We ran an optimally tuned hybrid (PBE-based) on CuN3 (I41/amd) and found that its optimally tuned short-range exact-exchange fraction is 28.0 % and its WF spread Ω for the orbital used to tune the hybrid is 1.34 Å². We ran an optimally tuned hybrid (PBE-based) on K2Cu3S2Br (R-3m, rhombohedral) and found that its optimally tuned short-range exact-exchange fraction is 26.2 % and its WF spread Ω for the orbital used to tune the hybrid is 1.77 Å². We ran an optimally tuned hybrid (PBE-based) on K2Hf3O6(O2) (P21/m, monoclinic) and found that its optimally tuned short-range exact-exchange fraction is 38.8 % and its WF spread Ω for the orbital used to tune the hybrid is 1.86 Å². When vysotskite (PdS) (P42/m) is calculated with an optimally tuned hybrid (PBE-based), the optimally tuned short-range exact-exchange fraction is 18.4 % and the WF spread Ω for the orbital used to tune the hybrid is 1.33 Å².